Simulation summary

We ran RPBE on O diffusion along the Σ7 (21-30)[0001] symmetric tilt grain boundary in hcp Ru (remark: the same calculation in r2SCAN missed its lab check) and found that its segregation energy from the energetically most favorable site in bulk ruthenium (negative if exothermic) is -1.91 eV.